Simulation summary

Crystal  Space group  System  experimental value  Method  Remark  Result
MnZn3  P63/mmc  j: 0.4, double counting: fixed, bands: r2scan, kelvin: 600  -  r2SCAN+DMFT at 600 K with J = 0.4 eV and a fixed double counting  -  resistivity's change with a tenth of the assumed scattering rate 20 %; paramagnet's electronic thermal conductivity at 600 K by DMFT 8.9 W/(m K)
Cs4Cu6O5  P-62c  -  -  r2SCAN+U  -  magnetic moment 0.00 μB/atom
tetragonal stannous sulfide (SnS)  P4/nmm, no. 129  -  SnS (Pnma): formation enthalpy -100 kJ/mol, or -0.5182 eV/atom (298 K)  optB86b-vdW  -  formation energy -0.40 eV/atom
rhombohedral Sc2Se2S  R-3m, no. 166  temperature: 300  -  r2SCAN+rVV10  -  lattice thermal conductivity in r2SCAN with dispersion forces at 300 K in the best direction 7.6 W/(m K); mean lattice thermal conductivity with one isotope of each element at 300 K by the Boltzmann equation in r2SCAN 5.56 W/(m K); share of the heat-carrying phonons' scattering that is by four-phonon collisions at 300 K by the Boltzmann equation in r2SCAN 6.0 %; free path beyond which half of the heat is carried at 300 K by the Boltzmann equation in r2SCAN 34.1 nm; lattice thermal conductivity along a at 300 K by the Boltzmann equation in r2SCAN 7.60 W/(m K); lattice thermal conductivity along b at 300 K by the Boltzmann equation in r2SCAN 7.60 W/(m K)
monoclinic Ag4NiCo2MnO8  P2/m, no. 10  -  -  r2SCAN+U  -  mean linear thermal expansion at 300 K in the full quasi-harmonic approximation by r2SCAN+U 10.7 10⁻⁶/K; share of the positive part of the expansion at 300 K that modes with a negative Grüneisen parameter cancel, by r2SCAN+U 0.00 %
orthorhombic Lu2TeS2  Immm, no. 71  gap: HSE06, wavelength: 589, thickness: 500  -  HSE06 (with r2SCAN's spin-orbit coupling added)  -  calculated band gap with spin-orbit coupling 2.30 eV; calculated excess of the least direct gap over the band gap with spin-orbit coupling 0.46 eV
tetragonal Sc6RhN4  I4/mmm, no. 139  -  -  phonons alone in PBEsol, at 300 K  -  mean free path of electrons at 300 K 17.0 nm
cubic WSI  F-43m, no. 216  -  -  r²SCAN  -  volume 23.7 Å³/atom
triclinic PbBi6O12  P1, no. 1  temperature: 300  -  Boltzmann equation in PET-MAD, on a structure that the potential relaxed and DFT didn't  -  mean width of the phonons, as a share of their frequency, at 300 K by the Boltzmann equation in a learned potential 10.68 %
Ca3YCoHf5Ti6O28  P1  -  -  r2SCAN+rVV10  -  volume 11.3 Å³/atom
orthorhombic Ca2Cu9Au(100)  Pmmm, no. 47  -  -  r²SCAN  -  surface energy 1.34 J/m2
Zn4Ga2Te5  I41/amd  (103) surface  -  r2SCAN+rVV10  may be polar  surface energy 0.57 J/m2
hexagonal Hf5Ir3B  P6_3/mcm, no. 193  gap: HSE06, wavelength: 365, period: 100, width: 30, height: 150  -  PBEsol, with independent particles  -  film's refractive index n at 365 nm 2.71; film's extinction coefficient k at 365 nm 2.79
rhombohedral Ca3GeSe4  R-3m, no. 166  -  -  r2SCAN+rVV10 with the gap of HSE06, with independent particles  -  film's extinction coefficient k at 193 nm 1.82; film's refractive index n at 193 nm 1.39
monoclinic Ag3Cd2In  P2/c, no. 13  -  -  r²SCAN  -  calculated band gap 0.00 eV
tetragonal indium tellurate (In2TeO6)  P4_2/mnm, no. 136  -  -  HSE06  -  calculated band gap 2.56 eV